First-principles data

SrAg4Ga (Cmmm) | r2SCAN | field gradient Vzz (Sr): 3.99 ×10²¹ V/m² | field gradient's asymmetry (Sr): 0.06 | quadrupole coupling size (Sr): 29.4 MHz | highest NQR line (Sr): 4.90 MHz | field gradient Vzz (Ga): -1.99 ×10²¹ V/m² | field gradient's asymmetry (Ga): 0.24
LaCuSn (P6_3/mmc) | r2SCAN | nearest neighbours (Cu–Sn): 2.63 Å | nearest neighbours (La–Cu): 3.37 Å
Ba3CaZn8 (P3m1) | r2SCAN | colour CIELAB (L*): 82 | colour CIELAB (a*): -1 | colour CIELAB (b*): 2 | colour CIELAB (C*): 2
PdPtAuBi (F-43m) | r2SCAN | reflectance (450 nm): 60 % | reflectance (550 nm): 58 % | reflectance (633 nm): 57 % | reflectance (650 nm): 56 %
LaMg2In (F-43m) | r2SCAN | mean Bader basin volume (La): 27.6 Å³ | mean Bader basin volume (Mg): 16.9 Å³ | mean Bader basin volume (In): 43.4 Å³
CeIrH3 (Cmcm) | r2SCAN | plasma frequency: 3.62 eV | rms Fermi velocity: 5.31 ×10⁵ m/s | resistivity times mean free path: 24.4 ×10⁻¹⁶ Ω m² | lowest plasma frequency: 0.84 eV | highest plasma frequency: 6.13 eV | resistivity times mean free path along best axis: 9.04 ×10⁻¹⁶ Ω m²
YZrCu (Cmcm) | r2SCAN | permittivity at 633 nm (ε1): -5.9 | permittivity at 633 nm (ε2): 19
Ca2Ni5Ga4 (Fmmm) | r2SCAN | volume: 16 Å³ per atom
Li2PaWO6 (P-1) | r2SCAN | plasma frequency: 0.24 eV | rms Fermi velocity: 0.88 ×10⁵ m/s | resistivity times mean free path: 791 ×10⁻¹⁶ Ω m² | lowest plasma frequency: 0.19 eV | highest plasma frequency: 0.28 eV | resistivity times mean free path along best axis: 583 ×10⁻¹⁶ Ω m²
Y2GaAs (Cmcm) | r2SCAN | mean Bader charge (Y): 1.71 e | mean Bader charge (Ga): -1.48 e | mean Bader charge (As): -1.94 e
Mg3RhPt2 (P4/mmm) | r2SCAN | nearest neighbours (Mg–Rh): 2.66 Å | nearest neighbours (Mg–Pt): 2.71 Å
Na3Gd2(BO3)3 (Amm2) | r2SCAN | distance to the next valence band of its spin: 0.21 eV
CaYSi3 (Cmcm) | r2SCAN | reflectance (450 nm): 39 % | reflectance (550 nm): 51 % | reflectance (633 nm): 55 % | reflectance (650 nm): 55 %
BaSrSn2Se4 (P2/m) | r²SCAN+rVV10 | energy above hull: 104 meV/atom | cohesive energy: 4.09 eV/atom | density: 5.32 g/cm³ | formation energy with spin-orbit coupling: -1.341 eV/atom
CsCu5Se3 (Pmma) | r2SCAN | hole mass (along b): 0.17 m_e | hole mass (along a): 3.3 m_e | hole mass (along c): 14 m_e
Na2LaIrO6 (P21/c) | r2SCAN | sizes of spin moments (with spin-orbit coupling, Ir): 0.64 μB